| Crystal | Space group | System | Functional | Remark | Result |
|---|---|---|---|---|---|
| amorphous SiO₂ bearing 4.1 fluorine atoms per square nanometer | - | Al atom (bonded to 2 C and Cl, and to F of the surface) of intact adsorbed AlMe2Cl, adsorbed at an areal density of 0.69/nm² | r2SCAN on r2SCAN+rVV10 geometries | one small patch, and a learned potential made the glass; the surface is metastable, as it has a lower form; at best metastable, as a reacted form is lower | net Bader charge of the aluminum atom in the ground state 2.31 e; Bader charge of Al with the core hole (hole charge included) 2.40 e; change in adsorbate Bader electron population from the ground state to the core-hole state (overestimates electron transfer) 0.08 |
| reaction NiCp2* → Ni(Cp)* + (Cp)* on Ni/Si-terminated NiSi(111) precovered with 5.2 Cl per nm² | - | surface cell area 1.54 nm² | rev-vdW-DF2 | this method missed its lab check on clean surfaces' barriers; the layer rearranges into a higher form than its reference, and a lower one may exist; the search may have missed a lower arrangement of the layer; DFT didn't follow the whole path; the clean surface's value is doubtful | TS energy shift, covered minus clean surface, gas-referenced 0.81 eV |
| H₂O₂* → 2 OH* reaction on the (110) facet of Mo carrying 2.3 EtCp ligands per nm² | - | surface cell area 1.75 nm² | optB88-vdW//rev-vdW-DF2 | not checked against measurements; an adsorbed state may be short-lived | ΔE of reaction with adsorbates at infinite separation -5.30 eV |
| Ta2Si | I4/mcm | free-standing 0.63 nm diameter [100] nanowire, 12 atoms per repeat, as Ta8Si4, 300 K, current along the wire | RPBE on rescaled r2SCAN geometries | not checked against measurements; very sensitive to the Fermi level | ballistic conductance Gb 1.32 G₀; area-normalized ballistic conductance 0.321 ×10¹⁵ S/m²; ballistic conductance per unit area relative to bulk 0.800; σ/σ_bulk in the constant relaxation time approximation with τ = τ_bulk 0.741; G↑/(G↑ + G↓) in the ballistic limit (↑ = majority spin) 58 % |
| clean GaN(0001)-(2×2) surface with Ga adatoms | - | reaction AsH3(g) → AsH2* + H* (dissociative adsorption; AsH2 goes to the Ga rest atom and H to the Ga adatom) at an adatom and the nearest rest atom (bare Ga and bare Ga), 1.05 nm² surface cell | transition-state theory on RPBE//r2SCAN+rVV10 | r2SCAN+rVV10 missed its lab check on barriers | common logarithm of the barrier-crossing frequency per free site, in s⁻¹, from the gas at 1 Torr and 700 °C 0.5; common logarithm of the barrier-crossing frequency per free site, in s⁻¹, from the gas at 1 Torr and 900 °C 0.9; common logarithm of the barrier-crossing frequency per free site, in s⁻¹, from the gas at 1 Torr and 1100 °C 1.2 |
| gas-phase dissociative ionization e⁻ + MoCl3(NCMe) → MoCl3⁺ + MeCN + 2 e⁻ | - | NCMe: acetonitrile | CCSD(T)//ωB97X-D3(BJ) | not checked against measurements | thermochemical reaction threshold ΔE(0 K) 9.73 eV |
| fluorinated wurtzite ZnO(0001), with 5.6 bridging F per nm² | - | O atom (in C2H3O2; bonded to C, and to Zn of the surface; one of 2 alike) of reacted acetic acid (split into C2H3O2 (on Zn) and H (on F)), adsorbed at an areal density of 0.92/nm² | PBEsol ΔSCF on r2SCAN+rVV10 geometries | its lab check passed, but had no case like this; the slab has an unscreened polarization field; the slab's own field lowers the top's lines by roughly 0.2 eV against the substrate's; other products may be lower | O 1s binding energy (referenced to the vacuum level of the adsorbate-free surface, calibrated to one measured line) 537.25 eV; O 1s binding energy shift relative to the substrate peak 1.10 eV |
| C-type Sc₂O₃ | - | Kᵢ defect | DD-RSH-CAM | the carriers may be the host's own; a lower state may be missing; the host's gap may be too wide; this method missed its lab check | (0/+) charge transition level above the VBM 5.86 eV; (0/+) charge transition level below the CBM 1.42 eV |
| W | Im3̄m | randomly distributed Ga_W substitutional defects, defect-to-lattice-site ratio 3.0:100 | LDA on PBEsol geometries | - | electronic density of states at the Fermi energy, N(EF) 0.44 states/(eV atom) |
| Si–Si bond cleavage in the silicon cluster model Si(SiH₃)₃-SiH₃ by HF and H₃O⁺ in aqueous solution | - | 3 additional explicit water molecules, 1 M preassociated etchant, direct pathway without adduct formation | ωB97M-V/SMD//B3LYP-D4 | this method missed its lab check | complexation free energy at 25 °C (reactant complex minus separated reactants) 32.4 kJ mol⁻¹; free-energy barrier from the separated reactants for Si–F bond formation and Si–Si bond cleavage with 3 hydrogen transfers at 25 °C 170.5 kJ mol⁻¹; Gibbs energy ΔG of the post-reactive complex relative to the reactants at infinite separation (25 °C) -30.3 kJ mol⁻¹ |
| cyclo[CCHCHCHCHCH] adsorbed on the mixed Si/Ti termination of C54-TiSi₂(131), axes labelled a < b < c | - | - | rev-vdW-DF2 | this method missed its lab check | ΔEf [CH₄(g)/H₂(g) reference] 5.25 eV |
| the reaction NO* → N* + O* on Al/Cu-terminated θ-CuAl2(101) | - | - | rev-vdW-DF2 | not checked against measurements; the surface itself rearranges | ΔE of reaction with adsorbates at infinite separation -3.20 eV |
| CHF3 adsorbed on hydroxylated β-Ga2O3(010), with 5.8 terminal OH and 5.8 bridging OH per nm² | - | coverage 0.73 per nm², intact | RPBE-D3//r2SCAN+rVV10 | not checked against measurements | adsorption energy E_ads (negative = exothermic) -0.35 eV |
| amorphous In-Ga-Zn oxide (In:Ga:Zn = 2:1:3) | - | Zn atom (neighbours O at 1.91, 1.96, 2.02 and 2.11 Å; nearest metal Zn at 2.77 Å; 2.35 Å from the defect) at interstitial H (charge +1; as a hydroxyl; nearest metals Zn at 2.2 Å, Zn at 2.4 Å, Zn at 2.4 Å, Zn at 2.5 Å and Zn at 3.2 Å) | LAK on r2SCAN geometries | such values missed their lab check; a learned potential made the glass; includes a lasting rearrangement of the glass | C_Q(⁶⁷Zn) -25.0 MHz; electric field gradient asymmetry parameter 0.52 |
| reaction Ru(CH3CH)Cp(CO)2* → RuCp(CO)2* + CH3CH* on Ru(10-11) | - | - | harmonic transition-state theory on r2SCAN+rVV10//rev-vdW-DF2 | the same calculation in rev-vdW-DF2 missed its lab check on barriers; a lower path, on which other bonds change too, may exist | base-10 logarithm of the per-site reverse rate constant in s⁻¹ at 300 °C and unit coverages 5.3 |
| layered hexagonal (held flat) AlN with Sr on 8.33% of the cation sites and Zr on 8.33% of the cation sites | - | stress-free, one quasi-random Al40Sr4Zr4N48 cell | r2SCAN+rVV10 | - | ECN of Al 4.2; mean Al bond length 1.952 Å; ECN of Sr 4.9; mean Sr bond length 2.350 Å; ECN of Zr 4.8; mean Zr bond length 2.117 Å |